Calculated properties

Within DFT (PBE), K4RuIrO6 [C2] is found to have an average distance from the K site to its 6 nearest neighbors of 2.676 angstrom.
Within DFT (PBEsol), monoclinic K<sub>2</sub>BiSbS<sub>4</sub> [#12] is found to have an average distance from the K site to its 6 nearest neighbors of 3.157 angstrom.